DFT results

When monoclinic CsRbCdZn2O4 (#8) is calculated with DFT (PBEsol) (remark: doubtful: the cell and its end members may not have kept one structure), the mixing energy relative to Rb2CdZn2O4 and Cs2CdZn2O4 in the C2/m structure is 3.531 meV atom⁻¹.